Calculated properties

* VZrS₃Te [No. 156]: rVV10 K0 35 GPa
* CaMg₂P₂ [No. 164]: MVS CBM effective mass 0.42 mₑ
* KBaP [F-43m]: r²SCAN volume per atom 37.1 Å^3/atom
* LaFeF₆ [No. 225], ε_biax = -0.8% in the (110) plane: SCAN computed band gap 2.61 eV